Relaxed structures from a DFT study of interstitial C near the interface of SiO2 on 4H-SiC(11-20)

They can include metastable forms and reference structures, such as a clean host or a free molecule. Learned potentials proposed many of the starting structures, and made any amorphous part.

A periodic cell (C81H4O57Si106), relaxed in HSE06:
248
Lattice="10.6618 0 0 0 10.0772 0 0.455 0.5969 26.1351" pbc="T T T"
Si 2.801 0.151 0.638
C 2.827 2.076 0.6
C 8.1 2.121 0.558
C 6.41 9.524 0.642
Si 4.571 5.191 0.747
C 4.547 7.078 0.672
Si 6.34 7.622 0.683
Si 8.11 0.219 0.759
Si 1.023 2.634 0.785
Si 6.327 2.73 0.797
C 0.934 4.53 0.805
Si 9.923 5.353 0.83
C 10.06 7.218 0.818
C 1.082 9.512 0.781
C 6.333 4.598 0.853
Si 1.183 7.669 0.928
Si 5.446 0.147 2.185
Si 0.127 0.17 2.248
Si 3.696 2.665 2.2
Si 9.019 2.729 2.163
C 7.272 7.108 2.241
C 3.673 9.615 2.211
C 5.459 2.034 2.277
C 0.118 2.054 2.276
C 3.685 4.549 2.26
C 9.026 4.618 2.301
Si 1.914 5.159 2.31
Si 7.251 5.225 2.337
Si 3.723 7.712 2.265
Si 9.047 7.772 2.28
C 9.014 9.659 2.262
C 1.993 7.027 2.401
C 2.791 2.057 3.75
C 8.131 2.087 3.738
C 6.357 9.615 3.741
Si 2.8 0.165 3.76
Si 8.126 0.195 3.782
Si 1.011 2.678 3.806
Si 6.349 2.681 3.798
C 1.017 4.559 3.835
C 6.348 4.57 3.832
Si 4.579 5.198 3.796
Si 9.913 5.211 3.83
C 4.617 7.097 3.787
C 9.919 7.112 3.816
Si 1.038 7.717 3.843
Si 6.381 7.731 3.781
C 1.028 9.607 3.781
Si 0.132 0.166 5.319
Si 5.463 0.165 5.294
C 0.126 2.056 5.334
C 5.461 2.057 5.325
Si 3.683 2.681 5.298
Si 9.016 2.691 5.304
C 3.688 4.571 5.326
C 9.019 4.577 5.346
Si 1.916 5.201 5.349
Si 7.245 5.206 5.349
C 7.257 7.102 5.32
Si 3.702 7.721 5.315
Si 9.026 7.732 5.336
C 3.689 9.61 5.298
C 9.014 9.623 5.315
C 1.927 7.095 5.36
Si 2.798 0.165 6.838
Si 8.127 0.171 6.848
C 2.793 2.058 6.835
C 8.124 2.063 6.843
C 4.59 7.097 6.843
Si 6.361 7.725 6.847
C 6.352 9.613 6.835
Si 1.017 2.683 6.866
Si 6.348 2.684 6.859
C 1.024 4.571 6.877
C 6.354 4.573 6.872
Si 4.582 5.203 6.858
Si 9.913 5.207 6.87
C 9.919 7.103 6.864
Si 1.032 7.725 6.875
C 1.022 9.613 6.855
C 5.457 2.059 8.392
C 10.786 2.062 8.404
Si 3.681 2.682 8.373
Si 9.012 2.687 8.385
C 3.691 4.57 8.388
C 9.022 4.575 8.394
Si 1.919 5.204 8.403
Si 7.249 5.206 8.397
C 1.925 7.099 8.397
C 7.255 7.1 8.378
Si 3.698 7.721 8.371
Si 9.027 7.727 8.39
C 3.686 9.61 8.372
C 9.015 9.615 8.381
Si 5.46 10.243 8.375
Si 10.79 10.246 8.39
C 2.786 2.054 9.896
C 8.118 2.062 9.919
Si 1.013 2.686 9.945
Si 6.344 2.684 9.932
C 1.03 4.573 9.937
C 6.361 4.572 9.929
Si 4.587 5.2 9.919
Si 9.92 5.206 9.918
C 4.596 7.093 9.888
C 9.927 7.1 9.916
Si 1.035 7.727 9.923
Si 6.369 7.724 9.906
C 1.014 9.618 9.925
C 6.348 9.614 9.91
Si 2.791 10.239 9.908
Si 8.123 10.245 9.913
Si 3.668 2.676 11.423
C 3.698 4.558 11.449
C 9.036 4.575 11.446
C 1.934 7.099 11.443
C 7.287 7.1 11.428
Si 3.707 7.709 11.411
Si 9.054 7.732 11.448
C 3.68 9.599 11.439
C 9.009 9.619 11.444
Si 5.443 10.248 11.441
C 5.443 2.062 11.47
C 10.771 2.077 11.502
Si 9.003 2.688 11.453
Si 1.932 5.206 11.466
Si 7.26 5.204 11.455
Si 10.782 10.256 11.464
C 2.733 2.031 12.897
C 4.66 7.029 12.87
Si 6.389 7.737 12.932
C 8.084 2.044 12.982
Si 1.016 2.719 13.049
Si 6.33 2.683 13.023
C 1.082 4.616 13.033
C 6.381 4.566 13.004
Si 4.602 5.154 12.988
Si 9.953 5.229 12.954
C 9.957 7.111 12.987
Si 1.076 7.742 12.986
C 1 9.617 12.994
C 6.309 9.627 12.969
Si 2.766 10.23 12.967
Si 8.086 10.225 12.973
Si 3.57 2.592 14.416
Si 8.98 2.73 14.424
Si 3.861 7.681 14.355
C 5.357 2.039 14.547
C 9.039 4.611 14.459
Si 7.287 5.299 14.478
C 2.084 7.202 14.485
C 7.263 7.158 14.478
Si 9.022 7.702 14.507
C 3.719 9.523 14.451
C 8.989 9.557 14.453
Si 10.701 10.21 14.5
C 10.725 2.034 14.58
C 3.727 4.494 14.567
Si 1.998 5.325 14.572
Si 5.446 10.22 14.552
H 8.495 9.932 15.356
H 2.878 2.084 15.617
O 4.748 7.261 15.693
O 5.478 2.688 15.841
O 6.43 5.007 15.836
O 0.963 5.066 15.797
O 9.698 6.928 15.831
O 0.566 9.435 15.84
O 3.057 9.482 15.752
O 6.193 9.461 15.805
O 8.459 2.35 15.948
Si 10.021 5.324 15.886
Si 6.278 7.816 15.934
Si 1.803 8.392 15.911
O 0.338 2.444 15.962
Si 4.99 4.275 15.964
Si 9.692 2.83 16.914
O 9.609 4.445 17.193
O 1.765 7.537 17.265
O 4.356 4.585 17.4
O 6.884 7.473 17.398
O 9.696 2.108 18.319
Si 1.774 7.815 18.852
Si 7.14 8.116 18.866
O 8.606 8.818 18.868
Si 4.526 4.277 18.966
O 0.657 8.985 19.032
O 5.869 9.08 19.146
O 3.338 8.064 19.172
O 3.982 2.815 19.287
O 6.083 4.333 19.365
O 3.719 10.449 19.643
O 3.698 5.326 19.837
O 1.399 6.534 19.778
Si 9.898 9.208 19.779
Si 9.293 2.115 19.876
Si 4.415 9.04 19.852
O 7.747 2.471 20.109
O 7.186 7.075 20.089
O 9.621 0.621 20.34
Si 3.296 1.757 20.263
O 1.707 2.006 20.272
Si 6.862 3.705 20.634
O 10.139 3.163 20.754
Si 2.438 5.739 20.75
Si 0.975 3.004 21.31
O 1.681 4.451 21.35
O 7.73 4.88 21.302
O 4.593 8.65 21.407
Si 7.175 6.37 21.539
C 10.223 8.556 21.515
O 3.726 1.814 21.815
O 5.83 3.243 21.762
O 0.74 8.445 21.803
O 3.045 6.585 21.99
O 5.684 6.4 22.166
Si 4.403 7.374 22.38
O 8.174 7.048 22.601
Si 5.005 2.23 22.685
O 1.02 2.352 22.798
Si 9.003 8.383 22.941
O 5.897 0.948 23.031
O 7.963 9.577 23.22
O 4.377 7.883 23.912
Si 7.176 0.687 23.979
O 8.081 2.033 23.978
O 4.537 2.932 24.049
O 10.042 3.78 24.091
Si 0.863 3.153 24.188
O 10.032 8.164 24.163
O 2.226 4.038 24.375
O 7.603 4.569 24.476
Si 8.65 3.31 24.793
Si 3.641 3.675 25.147
Si 3.948 8.34 25.39
O 6.472 10.501 25.438
O 7.436 7.404 25.488
Si 10.287 8.969 25.513
O 3.863 9.977 25.501
O 0.773 2.452 25.649
O 4.322 5.096 25.564
Si 7.771 5.789 25.555
O 0.957 9.937 25.581
O 9.152 10.123 25.585
O 9.376 5.648 25.735
O 2.467 7.736 25.74
H 6.014 2.903 25.76
H 1.907 5.53 26.068

A periodic cell (C81H4O57Si106), relaxed in HSE06:
248
Lattice="10.6618 0 0 0 10.0772 0 0.455 0.5969 26.1351" pbc="T T T"
C 8.099 2.114 0.533
Si 2.796 0.151 0.625
C 2.822 2.08 0.591
C 6.411 9.519 0.621
Si 8.113 0.209 0.715
Si 4.569 5.195 0.749
C 4.551 7.078 0.678
C 10.036 7.224 0.694
Si 6.342 7.619 0.667
C 1.068 9.515 0.74
Si 1.02 2.637 0.774
Si 6.327 2.724 0.786
C 0.932 4.533 0.788
C 6.331 4.593 0.837
Si 9.918 5.352 0.789
Si 1.162 7.672 0.873
Si 9.019 2.728 2.141
Si 5.446 0.145 2.169
Si 0.125 0.169 2.222
Si 3.695 2.666 2.194
C 7.271 7.106 2.223
Si 9.046 7.771 2.215
C 3.668 9.618 2.201
C 9.013 9.657 2.226
C 5.458 2.033 2.269
C 0.118 2.054 2.264
C 3.681 4.551 2.258
C 9.027 4.62 2.274
Si 1.909 5.164 2.296
Si 7.25 5.223 2.32
Si 3.713 7.715 2.256
C 1.974 7.036 2.363
C 2.792 2.058 3.746
C 8.134 2.086 3.722
C 6.357 9.614 3.729
Si 2.799 0.167 3.753
Si 8.128 0.192 3.758
Si 1.012 2.678 3.797
Si 6.351 2.68 3.789
C 1.017 4.561 3.824
C 6.35 4.571 3.821
Si 4.578 5.198 3.792
Si 9.912 5.213 3.808
C 4.61 7.099 3.779
C 9.916 7.115 3.77
Si 1.036 7.719 3.82
Si 6.38 7.73 3.766
C 1.027 9.609 3.763
Si 0.135 0.166 5.308
Si 5.466 0.165 5.287
C 0.13 2.057 5.328
C 5.465 2.057 5.32
Si 3.687 2.681 5.296
Si 9.019 2.691 5.293
C 3.69 4.571 5.324
C 9.022 4.579 5.332
Si 1.916 5.201 5.342
Si 7.246 5.206 5.339
C 1.924 7.097 5.346
C 7.257 7.102 5.308
Si 3.702 7.722 5.311
Si 9.027 7.732 5.309
C 3.691 9.611 5.295
C 9.016 9.623 5.297
Si 2.803 0.165 6.839
Si 8.132 0.17 6.839
C 2.799 2.059 6.836
C 8.13 2.064 6.837
C 4.59 7.098 6.844
C 9.919 7.104 6.847
Si 6.365 7.725 6.842
C 1.025 9.614 6.849
C 6.356 9.613 6.831
Si 1.022 2.683 6.864
Si 6.353 2.684 6.856
C 1.028 4.572 6.874
C 6.358 4.573 6.868
Si 4.584 5.203 6.858
Si 9.916 5.207 6.861
Si 1.034 7.725 6.869
C 5.465 2.06 8.393
C 10.794 2.062 8.406
Si 3.687 2.682 8.376
Si 9.019 2.687 8.384
C 3.697 4.571 8.393
C 9.029 4.576 8.392
Si 1.923 5.204 8.406
Si 7.254 5.206 8.396
C 1.926 7.1 8.401
C 7.258 7.101 8.377
Si 3.702 7.722 8.379
Si 9.032 7.726 8.384
C 3.691 9.61 8.379
C 9.021 9.616 8.378
Si 5.467 10.243 8.376
Si 10.797 10.246 8.391
C 2.795 2.054 9.904
C 8.127 2.062 9.923
Si 6.352 2.683 9.936
C 1.038 4.574 9.946
C 6.369 4.573 9.932
Si 4.593 5.201 9.927
Si 9.926 5.205 9.922
C 4.6 7.095 9.903
C 9.932 7.1 9.917
Si 1.041 7.726 9.937
Si 6.375 7.724 9.911
C 1.021 9.618 9.932
C 6.354 9.614 9.915
Si 2.799 10.239 9.92
Si 8.131 10.243 9.916
Si 1.021 2.686 9.951
Si 3.677 2.676 11.434
C 7.29 7.101 11.436
Si 3.715 7.71 11.434
C 5.453 2.063 11.477
C 10.782 2.076 11.512
Si 9.012 2.686 11.462
C 3.707 4.559 11.461
C 9.045 4.575 11.454
Si 1.941 5.207 11.48
Si 7.268 5.204 11.46
C 1.941 7.101 11.47
Si 9.062 7.731 11.457
C 3.687 9.6 11.459
C 9.016 9.617 11.451
Si 5.451 10.248 11.452
Si 10.792 10.253 11.475
C 2.745 2.03 12.912
C 4.657 7.036 12.908
Si 6.394 7.737 12.946
C 8.094 2.041 12.993
Si 6.341 2.683 13.032
C 6.39 4.567 13.011
Si 4.609 5.158 13.002
Si 9.965 5.225 12.967
C 9.972 7.107 12.998
Si 1.09 7.739 13.028
C 1.011 9.614 13.009
C 6.312 9.627 12.982
Si 2.775 10.227 12.997
Si 8.094 10.22 12.984
Si 1.028 2.719 13.062
C 1.096 4.619 13.053
Si 3.581 2.595 14.431
Si 8.989 2.722 14.44
Si 3.874 7.682 14.417
C 9.051 4.601 14.472
Si 7.305 5.3 14.48
C 7.282 7.158 14.48
Si 9.041 7.692 14.52
C 3.72 9.523 14.504
C 9.002 9.549 14.461
Si 10.709 10.213 14.506
C 5.367 2.043 14.559
C 10.735 2.032 14.587
C 3.739 4.497 14.584
Si 2.006 5.325 14.606
C 2.088 7.208 14.574
Si 5.454 10.223 14.573
H 8.509 9.924 15.365
H 2.89 2.085 15.631
O 4.797 7.274 15.741
O 0.975 5.047 15.831
O 6.459 5.005 15.842
O 9.718 6.905 15.841
O 3.076 9.477 15.82
O 6.227 9.475 15.815
O 5.489 2.694 15.855
Si 10.028 5.296 15.912
O 0.573 9.475 15.862
O 8.476 2.324 15.962
O 0.354 2.422 15.973
Si 5.016 4.285 15.97
Si 6.338 7.832 15.952
Si 1.792 8.422 16.015
Si 9.71 2.78 16.94
O 9.622 4.399 17.214
O 4.409 4.639 17.406
O 7.072 7.522 17.37
O 1.635 7.721 17.461
O 9.727 2.016 18.33
Si 7.027 8.045 18.914
Si 4.588 4.336 18.969
O 5.559 8.702 18.979
Si 1.506 7.817 19.075
O 3.836 2.972 19.298
O 6.144 4.217 19.346
O 8.266 9.013 19.311
O 2.898 8.461 19.54
O 10.836 8.605 19.512
O 4.159 0.545 19.778
O 3.885 5.494 19.836
Si 9.393 2.098 19.906
O 1.444 6.398 19.86
Si 4.328 9.05 19.939
O 7.102 6.894 20.03
O 7.846 2.438 20.147
O 1.766 1.823 20.303
Si 3.381 1.819 20.295
Si 9.553 9.177 20.332
O 9.743 0.684 20.562
Si 6.937 3.658 20.64
O 10.287 3.216 20.652
Si 2.576 5.682 20.771
Si 1.08 2.933 21.276
O 1.937 4.303 21.296
O 7.805 4.828 21.315
O 4.678 8.581 21.44
Si 7.242 6.317 21.529
O 5.896 3.23 21.769
O 3.704 1.981 21.864
O 3.117 6.537 22.045
C 1.518 9.385 22.215
O 5.789 6.354 22.253
Si 4.497 7.315 22.427
O 8.309 7.077 22.466
Si 9.013 8.531 22.607
Si 5.023 2.283 22.713
O 1.01 2.34 22.786
O 2.314 9.678 22.945
O 5.839 0.952 23.047
O 7.896 9.58 23.138
O 10.132 8.427 23.826
O 4.449 7.85 23.945
Si 7.15 0.676 23.95
O 8.05 2.03 23.952
O 4.59 3.004 24.073
O 10.027 3.764 24.061
Si 0.853 3.151 24.17
O 2.222 4.032 24.354
O 7.588 4.567 24.452
Si 8.632 3.303 24.765
Si 3.632 3.697 25.148
Si 10.285 8.995 25.342
Si 3.971 8.338 25.395
O 6.464 10.483 25.417
Si 7.763 5.784 25.533
O 7.442 7.4 25.473
O 0.947 9.967 25.535
O 3.88 9.974 25.503
O 9.126 10.114 25.519
O 0.763 2.463 25.637
O 4.289 5.124 25.574
O 9.371 5.629 25.698
O 2.473 7.746 25.698
H 6.01 2.891 25.756
H 1.914 5.532 26.055

A periodic cell (C81H4O57Si106, charge +1, net moment 1 μB), relaxed in HSE06:
248
Lattice="10.6618 0 0 0 10.0772 0 0.455 0.5969 26.1351" pbc="T T T"
Si 2.757 0.163 0.628
C 2.805 2.096 0.602
C 8.077 2.075 0.574
Si 4.562 5.225 0.727
C 4.53 7.108 0.669
C 1.026 9.505 0.749
Si 8.056 0.206 0.845
Si 1.004 2.641 0.802
Si 6.299 2.738 0.794
C 0.905 4.534 0.804
C 6.337 4.638 0.769
Si 9.88 5.326 0.803
C 10.015 7.192 0.794
Si 6.299 7.76 0.812
C 6.323 9.638 0.783
Si 1.146 7.661 0.902
Si 3.671 2.699 2.208
Si 8.996 2.724 2.172
C 3.67 4.581 2.244
C 3.623 9.641 2.214
Si 0.098 0.169 2.251
Si 5.386 0.209 2.265
C 0.095 2.054 2.282
C 5.43 2.09 2.301
C 8.995 4.616 2.283
Si 1.89 5.176 2.305
Si 7.229 5.246 2.3
C 7.255 7.126 2.293
Si 3.692 7.737 2.269
Si 9.027 7.766 2.295
C 8.994 9.649 2.3
C 1.959 7.046 2.386
C 8.106 2.096 3.745
Si 2.762 0.183 3.77
Si 8.097 0.203 3.812
C 2.767 2.076 3.754
Si 0.988 2.689 3.814
Si 6.328 2.711 3.813
C 0.996 4.569 3.829
C 6.33 4.597 3.81
Si 4.557 5.219 3.792
Si 9.889 5.216 3.822
C 4.588 7.118 3.787
C 9.899 7.114 3.819
Si 1.014 7.727 3.844
Si 6.351 7.753 3.814
C 0.998 9.616 3.785
C 6.322 9.638 3.778
Si 0.106 0.176 5.329
Si 5.437 0.185 5.323
C 0.104 2.067 5.34
C 5.439 2.077 5.336
Si 3.662 2.697 5.306
Si 8.994 2.702 5.312
C 3.668 4.586 5.322
C 8.997 4.588 5.341
Si 1.894 5.213 5.349
Si 7.224 5.224 5.341
C 7.235 7.117 5.339
Si 3.677 7.738 5.321
Si 9.004 7.741 5.344
C 3.662 9.628 5.305
C 8.991 9.631 5.332
C 1.905 7.107 5.358
Si 2.775 0.178 6.846
C 2.773 2.072 6.841
C 4.568 7.111 6.845
Si 8.105 0.182 6.864
C 8.104 2.075 6.851
Si 0.997 2.694 6.874
Si 6.329 2.699 6.869
C 1.004 4.582 6.877
C 6.335 4.586 6.867
Si 4.562 5.217 6.857
Si 9.894 5.217 6.87
C 9.9 7.112 6.867
Si 1.011 7.735 6.877
Si 6.34 7.739 6.861
C 1 9.624 6.861
C 6.33 9.626 6.853
C 5.439 2.071 8.401
C 10.768 2.071 8.413
Si 3.663 2.693 8.378
Si 8.995 2.697 8.394
C 3.674 4.581 8.39
C 9.005 4.584 8.396
Si 1.9 5.214 8.405
Si 7.231 5.216 8.395
C 1.906 7.109 8.399
C 7.238 7.11 8.383
Si 3.678 7.733 8.374
Si 9.01 7.736 8.395
C 3.666 9.621 8.378
C 8.998 9.624 8.392
Si 5.44 10.255 8.386
Si 10.771 10.256 8.398
C 2.769 2.063 9.904
C 8.103 2.07 9.931
Si 6.328 2.693 9.937
C 1.015 4.58 9.943
C 6.346 4.58 9.929
Si 4.572 5.21 9.919
Si 9.904 5.213 9.922
C 4.581 7.102 9.889
C 9.913 7.107 9.92
Si 1.018 7.735 9.925
Si 6.353 7.734 9.905
C 0.998 9.626 9.934
C 6.332 9.622 9.917
Si 2.773 10.249 9.912
Si 8.107 10.253 9.922
Si 0.997 2.694 9.953
Si 3.654 2.684 11.428
C 1.92 7.105 11.444
C 7.275 7.106 11.421
Si 3.692 7.718 11.407
C 3.665 9.607 11.442
Si 5.428 10.258 11.442
C 5.429 2.071 11.476
C 10.758 2.083 11.517
Si 8.989 2.694 11.465
C 3.684 4.565 11.453
C 9.023 4.581 11.454
Si 1.919 5.211 11.469
Si 7.248 5.211 11.45
Si 9.041 7.737 11.451
C 8.996 9.624 11.454
Si 10.768 10.262 11.472
C 2.721 2.039 12.908
C 4.649 7.037 12.866
Si 6.378 7.745 12.912
C 8.075 2.047 13.002
Si 6.32 2.69 13.024
C 1.073 4.619 13.044
C 6.371 4.571 13.002
Si 4.592 5.162 12.986
Si 9.944 5.228 12.961
C 9.95 7.11 12.993
Si 1.064 7.745 12.983
C 0.988 9.621 13.007
C 6.297 9.634 12.967
Si 2.753 10.238 12.966
Si 8.075 10.227 12.98
Si 1.004 2.722 13.063
Si 3.853 7.689 14.345
Si 3.559 2.604 14.423
C 7.26 7.163 14.448
C 3.709 9.531 14.447
C 5.345 2.053 14.548
Si 8.969 2.723 14.45
C 9.031 4.603 14.474
Si 7.286 5.304 14.463
C 2.075 7.206 14.486
Si 9.019 7.697 14.509
C 8.979 9.554 14.464
Si 5.431 10.238 14.538
Si 10.688 10.209 14.51
C 10.716 2.03 14.606
C 3.721 4.507 14.577
Si 1.986 5.328 14.578
H 8.479 9.929 15.364
H 2.874 2.103 15.631
O 4.747 7.279 15.688
O 3.04 9.499 15.747
O 5.483 2.704 15.842
O 6.442 5.026 15.83
O 0.956 5.066 15.812
O 9.679 6.912 15.847
O 6.185 9.483 15.792
Si 10.01 5.304 15.903
Si 6.28 7.84 15.87
Si 1.797 8.405 15.885
O 0.545 9.431 15.867
O 8.457 2.336 15.985
O 0.336 2.413 16.003
Si 5.005 4.292 15.952
Si 9.691 2.796 16.952
O 9.624 4.413 17.226
O 6.957 7.52 17.308
O 1.779 7.552 17.257
O 4.441 4.631 17.418
O 9.678 2.036 18.366
Si 1.973 7.731 18.82
Si 7.195 8.046 18.794
Si 4.656 4.206 18.942
O 8.74 8.624 18.94
O 3.526 8.039 19.083
O 3.928 2.81 19.185
O 0.833 8.88 19.22
O 6.04 9.105 19.186
O 6.213 4.081 19.331
O 3.841 10.43 19.607
Si 10.008 9.161 19.721
O 1.631 6.46 19.763
Si 4.554 9.036 19.829
Si 9.382 2.021 19.947
O 3.965 5.281 19.916
O 7.097 6.856 19.85
Si 3.357 1.73 20.201
O 1.752 1.869 20.266
O 7.856 2.331 20.31
O 9.748 0.484 20.407
Si 6.959 3.616 20.687
O 10.253 3.073 20.785
Si 2.648 5.638 20.754
Si 1.102 2.914 21.318
O 1.843 4.352 21.285
O 7.807 4.864 21.274
C 10.415 8.019 21.294
Si 7.236 6.363 21.37
O 4.634 8.645 21.387
O 3.784 1.875 21.741
O 5.906 3.271 21.83
O 3.163 6.541 21.998
O 0.412 7.484 22.013
O 8.36 7.303 22.106
O 5.832 6.476 22.158
Si 4.5 7.382 22.391
Si 4.992 2.291 22.707
O 1.142 2.295 22.813
O 5.797 0.984 23.127
O 7.471 9.284 23.512
Si 8.274 7.922 23.62
O 4.396 7.903 23.906
O 8.146 1.757 23.977
O 4.468 3.02 24.02
O 10.018 3.6 24.043
Si 7.002 0.62 24.123
O 9.79 8.201 24.13
Si 0.879 3.096 24.197
O 2.171 4.073 24.386
O 7.599 4.228 24.457
O 7.441 6.858 24.493
Si 8.681 3.048 24.8
Si 3.594 3.722 25.163
Si 7.776 5.548 25.378
Si 3.932 8.354 25.39
Si 10.195 8.954 25.519
O 0.864 9.927 25.545
O 3.809 9.987 25.48
O 4.276 5.146 25.553
O 6.343 10.651 25.608
O 0.78 2.426 25.665
O 9.37 5.583 25.675
O 2.445 7.74 25.71
O 9.031 10.059 25.667
H 5.931 2.932 25.794
H 1.877 5.532 26.066
